Simulation summary

Al1 Li2 O4 Pr1 in I-42m was studied in DFT (r2SCAN) (remark: 4f moments left out), where its net spin moment equals 0.0 μB per atom. Mg2CdZn2S5 in Pm was studied in DFT (r2SCAN), where its theoretical density equals 3.43 g cm⁻³, its formation energy ΔEcp relative to the most competing phases equals 26 meV per atom and its cohesive energy equals 3.42 eV per atom. Ag23 Cd1 O32 Sb7 Tc1 in C2 was studied in r2SCANh, where its enthalpy of formation equals -0.8 eV per atom. Zr6C3Bi2H4 in R-3m was studied in DFT (r2SCAN), where its volume per atom equals 15 Å^3/atom. Interstitial O in Hf2ReRh in Fm-3m was studied in DFT (r2SCAN), where its binding energy of a single interstitial O atom equals 2.16 eV, its relaxation volume Ω_rel of an interstitial oxygen atom equals 7.4 Å3 and its ΔM_tot of the cell on adding one O atom equals 0.00 μB. Within DFT (r2SCAN), Ba1 Cu2 Ge1 S2 Se2 in Ama2 is found to have a theoretical density of 4.90 g cm⁻³, a formation energy ΔEcp relative to the most competing phases of 8 meV per atom and a cohesive energy of 3.99 eV per atom. Na2Tl5Ag3Mg2Hg2S14 in P21 was studied in DFT (r2SCAN), where its net spin moment equals 0.0 μB per atom. Li2PdS in F-43m was studied in hybrid DFT (HSE06), where its calculated band-gap energy equals 0.2 eV.